Relaxed structures from a DFT study of atomic Br adsorbed on Si-terminated TaSi2(10-12) precovered with 15.7 Si per nm²

They can include metastable forms and reference structures, such as a clean host or a free molecule. Learned potentials proposed many of the starting structures, and made any amorphous part.

A slab (Si84Ta27), relaxed in rev-vdW-DF2 with the first 45 atoms held:
111
Lattice="14.3049 0 0 -4.6427 10.6756 0 0 0 22.5" pbc="T T F"
Si 10.787 1.638 6
Si 6.519 2.264 6.038
Si -0.298 5.197 6
Si 9.74 5.822 6.038
Si 2.923 8.755 6
Si -1.344 9.381 6.038
Si 13.721 0.529 6.488
Si 2.636 4.087 6.488
Si 5.857 7.646 6.488
Ta 8.317 0.564 6.88
Si 4.068 1.101 6.86
Ta 11.538 4.123 6.88
Si 7.289 4.66 6.86
Ta 0.454 7.681 6.88
Si 10.509 8.218 6.86
Ta 0.257 3.004 7.31
Ta 3.478 6.563 7.31
Ta 6.698 10.121 7.31
Ta 1.67 0.107 7.74
Ta 4.891 3.665 7.74
Ta 8.112 7.224 7.74
Si 9.069 3.049 7.759
Si -2.015 6.607 7.759
Si 1.205 10.166 7.759
Si 12.182 1.921 8.132
Si 1.098 5.48 8.132
Si 4.319 9.038 8.132
Si 6.761 2.045 8.581
Si 2.493 2.671 8.62
Si 9.981 5.604 8.581
Si 5.714 6.229 8.62
Si -1.103 9.162 8.581
Si 8.935 9.788 8.62
Si 9.695 0.936 9.069
Si -1.389 4.494 9.069
Si 1.831 8.053 9.069
Si 0.042 1.508 9.442
Si 3.263 5.067 9.442
Si 6.483 8.625 9.442
Ta 4.291 0.971 9.461
Ta 7.512 4.53 9.461
Ta 10.733 8.088 9.461
Ta 10.536 3.411 9.891
Ta -0.548 6.97 9.891
Ta 2.672 10.528 9.891
Ta 11.949 0.516 10.334
Si 5.043 3.448 10.327
Ta 0.863 4.072 10.323
Si 8.282 7.052 10.339
Ta 4.09 7.615 10.327
Si -2.823 10.571 10.317
Si 8.161 2.284 10.704
Si 11.395 5.889 10.676
Si 0.299 9.437 10.678
Si 2.756 2.461 11.178
Si 12.778 3.058 11.159
Si 5.938 5.984 11.188
Si 1.709 6.643 11.177
Si 9.177 9.53 11.216
Si 4.917 10.173 11.238
Si 8.859 4.949 11.643
Si 5.652 1.321 11.679
Si -2.16 8.428 11.682
Ta 3.493 5.003 12.019
Ta 6.765 8.499 11.997
Si 2.476 8.993 12.018
Ta 0.298 1.416 12.101
Si 10.377 1.914 12.057
Si -0.702 5.436 12.126
Ta 3.274 0.225 12.438
Ta 6.481 3.735 12.494
Ta 9.759 7.298 12.585
Ta 11.098 4.453 12.768
Ta 0.116 7.972 12.798
Si 12.121 0.233 12.94
Ta 7.892 0.915 12.962
Si 1.172 3.815 12.968
Si 4.517 7.566 12.973
Si -3.618 9.728 13.179
Si 4.058 2.79 13.335
Si 7.345 6.233 13.253
Si 8.884 3.281 13.45
Si 0.961 10.38 13.628
Si -2.086 6.798 13.667
Si -1.194 3.204 13.792
Si 1.72 6.051 13.775
Si 10.106 0.256 14.225
Si 1.844 1.445 14.27
Si 4.33 5.626 14.444
Si 3.584 9.325 14.408
Si 7.553 8.447 14.533
Si 13.814 0.609 14.686
Si 6.351 2.239 14.911
Si 6.475 4.698 15.04
Si 10.321 5.953 15.047
Si 1.531 8.19 15.107
Si 10.661 3.546 15.173
Si 9.871 8.791 15.216
Si -0.818 10.621 15.187
Si -0.808 8.227 15.398
Si 8.738 1.979 15.538
Si 3.114 2.894 15.594
Si 8.035 6.339 15.706
Si 1.542 4.596 15.927
Si 5.57 9.11 15.898
Si -0.75 4.197 16.038
Si 12.447 2.089 16.095
Si 2.842 6.483 16.157
Si -1.947 6.278 16.265
Si 10.452 0.69 16.651
Si 4.778 1.591 16.708

A slab (Si84Ta27), relaxed in rev-vdW-DF2 with the first 45 atoms held:
111
Lattice="14.3049 0 0 -4.6427 10.6756 0 0 0 22.5" pbc="T T F"
Si 10.787 1.638 6
Si 6.519 2.264 6.038
Si -0.298 5.197 6
Si 9.74 5.822 6.038
Si 2.923 8.755 6
Si -1.344 9.381 6.038
Si 13.721 0.529 6.488
Si 2.636 4.087 6.488
Si 5.857 7.646 6.488
Ta 8.317 0.564 6.88
Si 4.068 1.101 6.86
Ta 11.538 4.123 6.88
Si 7.289 4.66 6.86
Ta 0.454 7.681 6.88
Si 10.509 8.218 6.86
Ta 0.257 3.004 7.31
Ta 3.478 6.563 7.31
Ta 6.698 10.121 7.31
Ta 1.67 0.107 7.74
Ta 4.891 3.665 7.74
Ta 8.112 7.224 7.74
Si 9.069 3.049 7.759
Si -2.015 6.607 7.759
Si 1.205 10.166 7.759
Si 12.182 1.921 8.132
Si 1.098 5.48 8.132
Si 4.319 9.038 8.132
Si 6.761 2.045 8.581
Si 2.493 2.671 8.62
Si 9.981 5.604 8.581
Si 5.714 6.229 8.62
Si -1.103 9.162 8.581
Si 8.935 9.788 8.62
Si 9.695 0.936 9.069
Si -1.389 4.494 9.069
Si 1.831 8.053 9.069
Si 0.042 1.508 9.442
Si 3.263 5.067 9.442
Si 6.483 8.625 9.442
Ta 4.291 0.971 9.461
Ta 7.512 4.53 9.461
Ta 10.733 8.088 9.461
Ta 10.536 3.411 9.891
Ta -0.548 6.97 9.891
Ta 2.672 10.528 9.891
Ta 11.95 0.508 10.332
Si 5.04 3.457 10.34
Ta 0.857 4.075 10.304
Si 8.26 7.017 10.33
Ta 4.074 7.633 10.331
Si -2.836 10.563 10.303
Si 8.174 2.304 10.695
Si 11.413 5.845 10.691
Si 0.266 9.429 10.69
Si 2.756 2.487 11.167
Si 12.781 3.042 11.167
Si 5.91 5.965 11.184
Si 1.701 6.64 11.193
Si 9.191 9.547 11.171
Si 4.917 10.185 11.213
Si 5.721 1.333 11.603
Si 8.942 4.886 11.588
Si -2.165 8.411 11.633
Ta 6.746 8.485 12.023
Si 2.403 9.032 12.011
Ta 0.3 1.381 12.095
Si 10.317 1.949 12.08
Ta 3.469 4.966 12.139
Si -0.703 5.494 12.161
Ta 3.265 0.266 12.375
Ta 6.523 3.766 12.523
Ta 9.727 7.329 12.53
Si 12.065 0.277 12.908
Ta 7.949 0.949 12.912
Si 1.087 3.871 12.888
Ta 11.152 4.456 12.916
Si 4.332 7.562 12.911
Ta 0.031 8.084 12.934
Si 7.404 6.184 13.15
Si -3.583 9.717 13.208
Si 4.27 2.596 13.298
Si 8.86 3.403 13.635
Si -2.223 6.796 13.721
Si 0.909 10.546 13.716
Si -1.042 3.14 13.817
Si 1.626 6.27 13.843
Si 10.084 0.131 14.237
Si 8.173 8.869 14.242
Si 1.881 1.466 14.349
Si 3.366 9.407 14.314
Si 13.844 0.535 14.589
Si 4.366 5.697 14.595
Si 2.747 3.691 14.739
Si 6.149 7.673 14.661
Si 9.403 5.762 14.753
Si 6.383 2.115 14.871
Si -1.35 10.201 14.933
Si 10.971 2.934 15.099
Si 6.744 4.912 15.137
Si 10.287 8.196 15.209
Si 1.27 8.668 15.362
Si 8.749 1.858 15.521
Si 11.619 5.141 15.649
Si -1.111 7.906 15.61
Si -0.614 3.956 16.066
Si 1.428 5.172 16.056
Si 2.919 7.041 16.149
Si 5.223 0.275 16.206
Si 4.749 8.852 16.201
Si 12.665 1.748 16.286
Si 10.36 0.356 16.63

A slab (Si84Ta27), relaxed in rev-vdW-DF2 with the first 45 atoms held:
111
Lattice="14.3049 0 0 -4.6427 10.6756 0 0 0 22.5" pbc="T T F"
Si 10.787 1.638 6
Si 6.519 2.264 6.038
Si -0.298 5.197 6
Si 9.74 5.822 6.038
Si 2.923 8.755 6
Si -1.344 9.381 6.038
Si 13.721 0.529 6.488
Si 2.636 4.087 6.488
Si 5.857 7.646 6.488
Ta 8.317 0.564 6.88
Si 4.068 1.101 6.86
Ta 11.538 4.123 6.88
Si 7.289 4.66 6.86
Ta 0.454 7.681 6.88
Si 10.509 8.218 6.86
Ta 0.257 3.004 7.31
Ta 3.478 6.563 7.31
Ta 6.698 10.121 7.31
Ta 1.67 0.107 7.74
Ta 4.891 3.665 7.74
Ta 8.112 7.224 7.74
Si 9.069 3.049 7.759
Si -2.015 6.607 7.759
Si 1.205 10.166 7.759
Si 12.182 1.921 8.132
Si 1.098 5.48 8.132
Si 4.319 9.038 8.132
Si 6.761 2.045 8.581
Si 2.493 2.671 8.62
Si 9.981 5.604 8.581
Si 5.714 6.229 8.62
Si -1.103 9.162 8.581
Si 8.935 9.788 8.62
Si 9.695 0.936 9.069
Si -1.389 4.494 9.069
Si 1.831 8.053 9.069
Si 0.042 1.508 9.442
Si 3.263 5.067 9.442
Si 6.483 8.625 9.442
Ta 4.291 0.971 9.461
Ta 7.512 4.53 9.461
Ta 10.733 8.088 9.461
Ta 10.536 3.411 9.891
Ta -0.548 6.97 9.891
Ta 2.672 10.528 9.891
Ta 11.955 0.522 10.326
Si 5.031 3.449 10.321
Ta 0.866 4.06 10.309
Si 8.272 7.045 10.348
Ta 4.077 7.622 10.331
Si -2.845 10.57 10.301
Si 8.185 2.292 10.688
Si 11.402 5.881 10.671
Si 0.289 9.426 10.682
Si 2.757 2.468 11.167
Si 12.775 3.063 11.183
Si 5.894 5.971 11.198
Si 1.707 6.638 11.198
Si 9.16 9.525 11.211
Si 4.922 10.177 11.218
Si 5.713 1.307 11.601
Si 8.886 4.954 11.64
Si -2.185 8.431 11.666
Ta 6.745 8.491 12.001
Si 2.464 9.012 12.048
Ta 0.29 1.387 12.062
Si 10.386 1.914 12.069
Si -0.701 5.499 12.139
Ta 3.457 4.948 12.152
Ta 3.248 0.243 12.392
Ta 6.522 3.727 12.447
Ta 9.718 7.317 12.628
Ta 11.125 4.48 12.796
Si 12.138 0.236 12.923
Ta 7.937 0.939 12.914
Si 1.022 3.847 12.899
Ta 0.084 8.044 12.864
Si 4.477 7.571 12.956
Si 7.325 6.215 13.215
Si -3.652 9.747 13.164
Si 4.286 2.574 13.283
Si 8.895 3.311 13.474
Si -2.166 6.821 13.629
Si 0.898 10.468 13.694
Si 1.639 6.263 13.849
Si -1.16 3.325 13.917
Si 10.129 0.264 14.196
Si 1.815 1.52 14.321
Si 3.601 9.369 14.368
Si 7.526 8.42 14.538
Si 4.299 5.835 14.627
Si 13.805 0.702 14.679
Si 2.755 3.712 14.659
Si 6.325 2.175 14.857
Si 6.429 4.685 15
Si -1.385 10.316 14.998
Si 10.716 3.515 15.18
Si 10.406 5.914 15.15
Si 9.828 8.89 15.256
Si -0.942 8.001 15.405
Si 1.454 8.622 15.362
Si 8.732 1.963 15.506
Si 8.08 6.289 15.595
Si 5.549 9.114 15.902
Si 1.474 5.137 16.03
Si -0.752 4.379 16.141
Si 5.291 0.275 16.159
Si 12.531 2.164 16.197
Si 2.96 6.939 16.4
Si 10.486 0.701 16.595
Si -2.086 6.321 16.692

A slab (BrSi84Ta27), relaxed in rev-vdW-DF2 with the first 45 atoms held:
112
Lattice="14.3049 0 0 -4.6427 10.6756 0 0 0 25" pbc="T T F"
Si 10.787 1.638 6
Si 6.519 2.264 6.038
Si -0.298 5.197 6
Si 9.74 5.822 6.038
Si 2.923 8.755 6
Si -1.344 9.381 6.038
Si 13.721 0.529 6.488
Si 2.636 4.087 6.488
Si 5.857 7.646 6.488
Ta 8.317 0.564 6.88
Si 4.068 1.101 6.86
Ta 11.538 4.123 6.88
Si 7.289 4.66 6.86
Ta 0.454 7.681 6.88
Si 10.509 8.218 6.86
Ta 0.257 3.004 7.31
Ta 3.478 6.563 7.31
Ta 6.698 10.121 7.31
Ta 1.67 0.107 7.74
Ta 4.891 3.665 7.74
Ta 8.112 7.224 7.74
Si 9.069 3.049 7.759
Si -2.015 6.607 7.759
Si 1.205 10.166 7.759
Si 12.182 1.921 8.132
Si 1.098 5.48 8.132
Si 4.319 9.038 8.132
Si 6.761 2.045 8.581
Si 2.493 2.671 8.62
Si 9.981 5.604 8.581
Si 5.714 6.229 8.62
Si -1.103 9.162 8.581
Si 8.935 9.788 8.62
Si 9.695 0.936 9.069
Si -1.389 4.494 9.069
Si 1.831 8.053 9.069
Si 0.042 1.508 9.442
Si 3.263 5.067 9.442
Si 6.483 8.625 9.442
Ta 4.291 0.971 9.461
Ta 7.512 4.53 9.461
Ta 10.733 8.088 9.461
Ta 10.536 3.411 9.891
Ta -0.548 6.97 9.891
Ta 2.672 10.528 9.891
Ta 11.954 0.52 10.329
Si 5.036 3.45 10.318
Ta 0.872 4.074 10.337
Si 8.271 7.043 10.345
Ta 4.079 7.622 10.339
Si -2.846 10.574 10.297
Si 8.185 2.289 10.693
Si 11.397 5.879 10.668
Si 0.296 9.43 10.674
Si 2.751 2.466 11.169
Si 12.774 3.061 11.176
Si 5.905 5.972 11.195
Si 1.717 6.648 11.186
Si 9.156 9.523 11.208
Si 4.919 10.169 11.22
Si 5.724 1.304 11.592
Si 8.885 4.949 11.645
Si -2.188 8.431 11.653
Ta 6.739 8.481 12.001
Ta 0.286 1.399 12.086
Si 10.387 1.908 12.066
Ta 3.472 4.944 12.137
Si -0.733 5.497 12.124
Si 2.464 9.02 12.05
Ta 3.25 0.237 12.379
Ta 6.521 3.724 12.452
Ta 9.723 7.316 12.623
Ta 11.128 4.468 12.795
Si 12.132 0.222 12.927
Ta 7.936 0.919 12.924
Si 1.022 3.902 12.948
Ta 0.071 8.065 12.855
Si 4.457 7.544 12.977
Si 7.335 6.216 13.226
Si -3.652 9.747 13.156
Si 4.284 2.547 13.267
Si 8.895 3.294 13.467
Si -2.168 6.82 13.617
Si 1.674 6.29 13.745
Si 0.883 10.483 13.681
Si -1.162 3.268 13.893
Si 10.12 0.223 14.191
Si 1.833 1.5 14.316
Si 3.588 9.327 14.396
Si 7.556 8.428 14.524
Si 4.38 5.733 14.608
Si 13.804 0.658 14.682
Si 2.785 3.689 14.662
Si 6.327 2.162 14.861
Si 6.497 4.653 15.023
Si -1.41 10.286 14.986
Si 10.7 3.48 15.179
Si 10.434 5.881 15.153
Si 9.866 8.853 15.246
Si -0.937 7.977 15.398
Si 1.418 8.667 15.369
Si 8.737 1.922 15.494
Si 8.115 6.298 15.607
Si 5.58 9.091 15.893
Si 2.569 6.603 15.999
Si -0.714 4.242 16.12
Si 5.247 0.283 16.164
Si 12.49 2.101 16.182
Si 1.6 4.549 16.525
Si 10.475 0.668 16.618
Si -2.005 6.229 16.654
Br 2.38 3.4 18.318

A slab (BrSi84Ta27), relaxed in rev-vdW-DF2 with the first 45 atoms held:
112
Lattice="14.3049 0 0 -4.6427 10.6756 0 0 0 25" pbc="T T F"
Si 10.787 1.638 6
Si 6.519 2.264 6.038
Si -0.298 5.197 6
Si 9.74 5.822 6.038
Si 2.923 8.755 6
Si -1.344 9.381 6.038
Si 13.721 0.529 6.488
Si 2.636 4.087 6.488
Si 5.857 7.646 6.488
Ta 8.317 0.564 6.88
Si 4.068 1.101 6.86
Ta 11.538 4.123 6.88
Si 7.289 4.66 6.86
Ta 0.454 7.681 6.88
Si 10.509 8.218 6.86
Ta 0.257 3.004 7.31
Ta 3.478 6.563 7.31
Ta 6.698 10.121 7.31
Ta 1.67 0.107 7.74
Ta 4.891 3.665 7.74
Ta 8.112 7.224 7.74
Si 9.069 3.049 7.759
Si -2.015 6.607 7.759
Si 1.205 10.166 7.759
Si 12.182 1.921 8.132
Si 1.098 5.48 8.132
Si 4.319 9.038 8.132
Si 6.761 2.045 8.581
Si 2.493 2.671 8.62
Si 9.981 5.604 8.581
Si 5.714 6.229 8.62
Si -1.103 9.162 8.581
Si 8.935 9.788 8.62
Si 9.695 0.936 9.069
Si -1.389 4.494 9.069
Si 1.831 8.053 9.069
Si 0.042 1.508 9.442
Si 3.263 5.067 9.442
Si 6.483 8.625 9.442
Ta 4.291 0.971 9.461
Ta 7.512 4.53 9.461
Ta 10.733 8.088 9.461
Ta 10.536 3.411 9.891
Ta -0.548 6.97 9.891
Ta 2.672 10.528 9.891
Ta 11.955 0.52 10.327
Si 5.03 3.451 10.321
Ta 0.866 4.062 10.31
Si 8.268 7.044 10.345
Ta 4.077 7.627 10.34
Si -2.845 10.572 10.3
Si 8.185 2.293 10.688
Si 11.398 5.88 10.668
Si 0.295 9.426 10.684
Si 2.756 2.466 11.164
Si 12.774 3.058 11.175
Si 5.891 5.971 11.2
Si 1.717 6.646 11.197
Si 9.16 9.521 11.205
Si 4.92 10.176 11.22
Si 5.717 1.309 11.593
Si 8.882 4.954 11.641
Si -2.181 8.427 11.663
Ta 6.742 8.489 11.999
Ta 0.283 1.383 12.071
Si 10.383 1.914 12.061
Si -0.714 5.49 12.136
Si 2.467 9.021 12.059
Ta 3.443 4.937 12.156
Ta 3.251 0.241 12.39
Ta 6.52 3.728 12.451
Ta 9.72 7.318 12.619
Ta 11.126 4.476 12.791
Si 12.139 0.229 12.921
Ta 7.933 0.935 12.915
Si 1.031 3.825 12.891
Ta 0.083 8.05 12.879
Si 4.471 7.577 12.971
Si 7.322 6.217 13.222
Si -3.648 9.744 13.157
Si 4.295 2.558 13.273
Si 8.893 3.305 13.463
Si -2.177 6.824 13.63
Si 0.895 10.484 13.686
Si 1.511 6.133 13.773
Si -1.18 3.282 13.908
Si 10.128 0.264 14.181
Si 1.819 1.505 14.325
Si 3.605 9.364 14.388
Si 7.571 8.426 14.512
Si 4.293 5.826 14.644
Si 13.808 0.664 14.68
Si 2.789 3.68 14.677
Si 6.322 2.176 14.876
Si 6.411 4.683 15.005
Si -1.393 10.304 14.992
Si 10.37 5.911 15.134
Si 10.691 3.514 15.179
Si 9.87 8.841 15.24
Si 1.439 8.626 15.335
Si -0.974 7.989 15.411
Si 8.729 1.949 15.493
Si 8.049 6.289 15.62
Si 5.61 9.125 15.856
Si 1.368 4.998 15.998
Si 5.285 0.253 16.161
Si 12.485 2.109 16.181
Si -0.85 4.306 16.153
Si 2.742 6.815 16.275
Si 10.468 0.684 16.612
Si -2.124 6.3 16.684
Br 3.649 7.344 18.294

A slab (BrSi84Ta27), relaxed in rev-vdW-DF2 with the first 45 atoms held:
112
Lattice="14.3049 0 0 -4.6427 10.6756 0 0 0 25" pbc="T T F"
Si 10.787 1.638 6
Si 6.519 2.264 6.038
Si -0.298 5.197 6
Si 9.74 5.822 6.038
Si 2.923 8.755 6
Si -1.344 9.381 6.038
Si 13.721 0.529 6.488
Si 2.636 4.087 6.488
Si 5.857 7.646 6.488
Ta 8.317 0.564 6.88
Si 4.068 1.101 6.86
Ta 11.538 4.123 6.88
Si 7.289 4.66 6.86
Ta 0.454 7.681 6.88
Si 10.509 8.218 6.86
Ta 0.257 3.004 7.31
Ta 3.478 6.563 7.31
Ta 6.698 10.121 7.31
Ta 1.67 0.107 7.74
Ta 4.891 3.665 7.74
Ta 8.112 7.224 7.74
Si 9.069 3.049 7.759
Si -2.015 6.607 7.759
Si 1.205 10.166 7.759
Si 12.182 1.921 8.132
Si 1.098 5.48 8.132
Si 4.319 9.038 8.132
Si 6.761 2.045 8.581
Si 2.493 2.671 8.62
Si 9.981 5.604 8.581
Si 5.714 6.229 8.62
Si -1.103 9.162 8.581
Si 8.935 9.788 8.62
Si 9.695 0.936 9.069
Si -1.389 4.494 9.069
Si 1.831 8.053 9.069
Si 0.042 1.508 9.442
Si 3.263 5.067 9.442
Si 6.483 8.625 9.442
Ta 4.291 0.971 9.461
Ta 7.512 4.53 9.461
Ta 10.733 8.088 9.461
Ta 10.536 3.411 9.891
Ta -0.548 6.97 9.891
Ta 2.672 10.528 9.891
Ta 11.954 0.52 10.328
Si 5.03 3.452 10.322
Ta 0.864 4.06 10.314
Si 8.267 7.045 10.342
Ta 4.077 7.621 10.33
Si -2.847 10.579 10.3
Si 8.187 2.291 10.685
Si 11.399 5.874 10.666
Si 0.291 9.428 10.679
Si 2.757 2.469 11.168
Si 12.774 3.064 11.197
Si 5.898 5.974 11.21
Si 1.705 6.639 11.2
Si 9.159 9.531 11.21
Si 4.922 10.177 11.217
Si 5.707 1.312 11.603
Si 8.884 4.951 11.643
Si -2.179 8.454 11.655
Ta 0.295 1.38 12.048
Ta 6.744 8.494 12.003
Si 2.463 9.012 12.042
Si 10.39 1.915 12.07
Si -0.694 5.489 12.123
Ta 3.448 4.944 12.15
Ta 3.244 0.245 12.4
Ta 6.516 3.731 12.457
Ta 9.729 7.32 12.584
Ta 11.125 4.493 12.824
Si 12.14 0.24 12.928
Ta 7.93 0.937 12.909
Si 1.004 3.838 12.912
Ta 0.087 8.046 12.86
Si 4.479 7.573 12.954
Si 7.339 6.222 13.243
Si -3.666 9.744 13.167
Si 4.279 2.579 13.284
Si 8.891 3.298 13.467
Si -2.165 6.843 13.544
Si 0.881 10.476 13.701
Si 1.629 6.266 13.848
Si -1.165 3.384 13.987
Si 10.118 0.236 14.183
Si 1.786 1.526 14.316
Si 3.575 9.367 14.358
Si 7.494 8.395 14.548
Si 4.261 5.84 14.619
Si 13.78 0.717 14.671
Si 2.746 3.701 14.673
Si 6.311 2.173 14.874
Si 6.373 4.677 14.997
Si -1.407 10.362 15.025
Si 10.27 5.967 15.086
Si 10.634 3.555 15.214
Si 9.802 8.844 15.232
Si 1.446 8.621 15.343
Si -0.981 8.038 15.376
Si 8.7 1.933 15.491
Si 7.965 6.27 15.689
Si 5.513 9.085 15.893
Si 1.441 5.138 16.022
Si 5.289 0.267 16.173
Si 12.433 2.138 16.162
Si -0.742 4.286 16.235
Si 2.926 6.942 16.392
Si -2.107 6.25 16.452
Si 10.43 0.667 16.6
Br -2.642 6.735 18.6

A slab (BrSi84Ta27), relaxed in rev-vdW-DF2 with the first 45 atoms held:
112
Lattice="14.3049 0 0 -4.6427 10.6756 0 0 0 25" pbc="T T F"
Si 10.787 1.638 6
Si 6.519 2.264 6.038
Si -0.298 5.197 6
Si 9.74 5.822 6.038
Si 2.923 8.755 6
Si -1.344 9.381 6.038
Si 13.721 0.529 6.488
Si 2.636 4.087 6.488
Si 5.857 7.646 6.488
Ta 8.317 0.564 6.88
Si 4.068 1.101 6.86
Ta 11.538 4.123 6.88
Si 7.289 4.66 6.86
Ta 0.454 7.681 6.88
Si 10.509 8.218 6.86
Ta 0.257 3.004 7.31
Ta 3.478 6.563 7.31
Ta 6.698 10.121 7.31
Ta 1.67 0.107 7.74
Ta 4.891 3.665 7.74
Ta 8.112 7.224 7.74
Si 9.069 3.049 7.759
Si -2.015 6.607 7.759
Si 1.205 10.166 7.759
Si 12.182 1.921 8.132
Si 1.098 5.48 8.132
Si 4.319 9.038 8.132
Si 6.761 2.045 8.581
Si 2.493 2.671 8.62
Si 9.981 5.604 8.581
Si 5.714 6.229 8.62
Si -1.103 9.162 8.581
Si 8.935 9.788 8.62
Si 9.695 0.936 9.069
Si -1.389 4.494 9.069
Si 1.831 8.053 9.069
Si 0.042 1.508 9.442
Si 3.263 5.067 9.442
Si 6.483 8.625 9.442
Ta 4.291 0.971 9.461
Ta 7.512 4.53 9.461
Ta 10.733 8.088 9.461
Ta 10.536 3.411 9.891
Ta -0.548 6.97 9.891
Ta 2.672 10.528 9.891
Ta 11.95 0.513 10.321
Si 5.034 3.459 10.32
Ta 0.857 4.078 10.334
Si 8.255 7.027 10.336
Ta 4.081 7.62 10.333
Si -2.838 10.571 10.288
Si 8.188 2.291 10.681
Si 11.397 5.854 10.705
Si 0.303 9.435 10.666
Si 12.774 3.032 11.12
Si 2.75 2.472 11.159
Si 5.924 5.988 11.238
Si 1.713 6.653 11.191
Si 9.152 9.52 11.187
Si 4.922 10.172 11.212
Si 5.708 1.321 11.598
Si 8.91 4.926 11.63
Si -2.154 8.463 11.627
Ta 6.736 8.479 12.014
Ta 0.301 1.376 12.051
Si 10.402 1.923 12.091
Si -0.701 5.51 12.119
Si 2.48 9.008 12.054
Ta 3.446 4.944 12.152
Ta 3.249 0.245 12.383
Ta 6.506 3.746 12.466
Ta 9.786 7.303 12.48
Ta 0.083 8.068 12.836
Si 12.16 0.206 12.905
Ta 7.918 0.923 12.905
Si 1.101 3.888 12.972
Ta 11.105 4.489 12.97
Si 4.473 7.552 12.97
Si 4.267 2.568 13.242
Si -3.689 9.727 13.159
Si 7.404 6.254 13.343
Si -1.101 3.091 13.534
Si 8.839 3.277 13.464
Si -2.139 6.854 13.565
Si 0.873 10.487 13.689
Si 1.626 6.309 13.851
Si 10.11 0.148 14.108
Si 1.806 1.474 14.308
Si 3.557 9.345 14.38
Si 4.178 5.787 14.638
Si 7.354 8.407 14.601
Si 13.751 0.696 14.68
Si 2.8 3.601 14.79
Si 6.227 2.212 14.916
Si 6.298 4.695 14.986
Si 9.852 6.259 14.961
Si -1.423 10.329 15.006
Si 9.688 8.808 15.176
Si 1.459 8.606 15.317
Si 8.568 1.81 15.432
Si -0.959 8.038 15.384
Si 9.948 3.906 15.488
Si 12.007 2.562 15.555
Si 1.148 4.978 15.829
Si 5.485 9.181 15.95
Si -2.279 6.176 15.953
Si 7.669 6.335 16.002
Si 5.259 0.243 16.156
Si 2.651 6.734 16.333
Si 10.469 0.822 16.516
Si -1.008 4.3 16.583
Br -0.922 4.121 18.841

A slab (BrSi84Ta27), relaxed in rev-vdW-DF2 with the first 45 atoms held:
112
Lattice="14.3049 0 0 -4.6427 10.6756 0 0 0 25" pbc="T T F"
Si 10.787 1.638 6
Si 6.519 2.264 6.038
Si -0.298 5.197 6
Si 9.74 5.822 6.038
Si 2.923 8.755 6
Si -1.344 9.381 6.038
Si 13.721 0.529 6.488
Si 2.636 4.087 6.488
Si 5.857 7.646 6.488
Ta 8.317 0.564 6.88
Si 4.068 1.101 6.86
Ta 11.538 4.123 6.88
Si 7.289 4.66 6.86
Ta 0.454 7.681 6.88
Si 10.509 8.218 6.86
Ta 0.257 3.004 7.31
Ta 3.478 6.563 7.31
Ta 6.698 10.121 7.31
Ta 1.67 0.107 7.74
Ta 4.891 3.665 7.74
Ta 8.112 7.224 7.74
Si 9.069 3.049 7.759
Si -2.015 6.607 7.759
Si 1.205 10.166 7.759
Si 12.182 1.921 8.132
Si 1.098 5.48 8.132
Si 4.319 9.038 8.132
Si 6.761 2.045 8.581
Si 2.493 2.671 8.62
Si 9.981 5.604 8.581
Si 5.714 6.229 8.62
Si -1.103 9.162 8.581
Si 8.935 9.788 8.62
Si 9.695 0.936 9.069
Si -1.389 4.494 9.069
Si 1.831 8.053 9.069
Si 0.042 1.508 9.442
Si 3.263 5.067 9.442
Si 6.483 8.625 9.442
Ta 4.291 0.971 9.461
Ta 7.512 4.53 9.461
Ta 10.733 8.088 9.461
Ta 10.536 3.411 9.891
Ta -0.548 6.97 9.891
Ta 2.672 10.528 9.891
Ta 11.949 0.519 10.334
Si 5.039 3.448 10.316
Ta 0.871 4.079 10.344
Si 8.272 7.04 10.336
Ta 4.076 7.627 10.326
Si -2.819 10.591 10.303
Si 8.167 2.285 10.703
Si 11.4 5.871 10.665
Si 0.301 9.433 10.704
Si 2.767 2.477 11.189
Si 12.777 3.067 11.162
Si 5.929 5.988 11.159
Si 1.709 6.659 11.192
Si 9.143 9.521 11.157
Si 4.919 10.169 11.224
Si 5.68 1.342 11.646
Si 8.871 4.946 11.648
Si -2.15 8.429 11.636
Ta 3.503 4.99 12.013
Ta 6.753 8.488 11.995
Ta 0.315 1.443 12.136
Si 10.374 1.909 12.061
Si -0.673 5.417 12.123
Si 2.478 9.027 12.066
Ta 3.267 0.215 12.415
Ta 6.502 3.754 12.442
Ta 9.716 7.33 12.606
Ta 11.112 4.442 12.79
Si 12.148 0.23 12.939
Ta 7.928 0.894 12.942
Si 1.209 3.824 13.045
Si 4.501 7.512 12.952
Ta 0.088 8.025 12.957
Si -3.671 9.755 13.058
Si 7.321 6.226 13.21
Si 4.102 2.784 13.395
Si 8.853 3.289 13.48
Si -2.19 6.761 13.516
Si 1.761 6.083 13.741
Si 0.904 10.551 13.71
Si -1.194 3.179 13.824
Si 10.138 0.219 14.194
Si 1.937 1.532 14.307
Si 3.643 9.274 14.383
Si 4.356 5.567 14.465
Si 7.626 8.446 14.499
Si 13.876 0.557 14.685
Si 6.262 2.245 14.814
Si -1.734 9.8 14.859
Si 6.559 4.692 15.008
Si 10.701 3.414 15.153
Si 10.536 5.842 15.158
Si 1.618 8.275 15.24
Si 10.051 8.852 15.204
Si -0.804 7.602 15.4
Si 8.72 1.878 15.494
Si 8.215 6.333 15.554
Si 1.537 4.343 15.747
Si 3.298 2.762 15.79
Si 5.645 9.057 15.868
Si 12.49 1.98 16.112
Si -0.747 4.083 16.148
Si 2.712 6.313 16.088
Si 0.306 10.072 16.082
Si 10.469 0.626 16.627
Si -1.985 6.06 16.802
Br 5.166 0.153 18.191
